{"compound": "clean TiN(100)", "system": "reaction [C2H3O2]* + HfCl4 → Cl* + [C2H3O2]HfCl3* at a full inhibitor layer of acetic acid (bound by AcOH → C2H3O2* + ½ H2; 5.6 per nm²), supercell area of 1.78 nm²", "method": "optB88-vdW//r2SCAN+rVV10", "remark": "not checked against measurements; from a constrained structure, not a true saddle", "transition-state energy (relative to the separated reactants) [eV]": 0.87, "activation barrier (from the adsorbed state) [eV]": 1.36}
{"compound": "Si2N2O in the amorphous state", "system": "reaction Si-O + HBr → Si-Br + H-O of one molecule with one Si-O bond, for one 1.62 Å Si–O bond selected for low transition-state energy, attacked Si coordinated by 2 O and 2 N, leaving O by 2 Si, Si–O–Si angle 120°", "method": "r2SCAN on r2SCAN+rVV10 geometries", "remark": "barely checked against measurements; a learned potential made the glass; probably about 0.2 eV too low, to judge by coupled cluster on molecules; the attacked bond doesn't fully break; a higher saddle may lie on the way", "transition-state energy (relative to the free gas and the empty glass) [eV]": 1.26, "activation barrier (from the molecule's lowest state beside the bond) [eV]": 0.40}
{"compound": "amorphous Al2O3 surface bearing 7.2 OH groups per nm²", "system": "reaction O-H* + HfCl4 → O-HfCl3* + HCl at a full inhibitor layer of butylphosphonic acid (bound by BuPO3H2 + OH* → PC4H10O3* + H2O; 5.4 per nm²), supercell area of 1.11 nm²", "method": "optB88-vdW//r2SCAN+rVV10", "remark": "not checked against measurements; from a constrained structure, not a true saddle; one patch of a glass that a learned potential made; the reference layer relaxed to a lower form; the slab has a lower form", "transition-state energy (relative to the separated reactants) [eV]": 6.37, "activation barrier (from the adsorbed state) [eV]": 6.92, "shift of the transition-state energy by the inhibitor (inhibited less uninhibited surface, each at its best site) [eV]": 7.89}
{"compound": "hydrogenated amorphous silicon, with 10% H (modelled as H12Si108)", "system": "reaction Si-Si + H2O → Si-OH + H-Si of one molecule with one Si-Si bond, lowest found in a search over such bonds", "method": "r2SCAN on r2SCAN+rVV10 geometries", "remark": "barely checked against measurements; a learned potential made the glass; some cells of the glass have a lower form; probably about 0.2 eV too low, to judge by coupled cluster on molecules", "transition-state energy (relative to the free gas and the empty glass) [eV]": 0.79}